Calculated properties

pristine tungsten (110) substrate, surface W atom (bonded to 10 W, and to I of the adsorbate; level with the adsorbate-free surface's top heavy atom; one of 2 alike) beside intact adsorbed EtI, surface coverage 0.88 nm⁻² by r2SCAN on r2SCAN+rVV10 geometries (remark: at best metastable, as a reacted form is lower) -> ground-state q_Bader(W) 0.04 e, Bader charge on core-ionised W, counting the hole's positive charge -0.54 e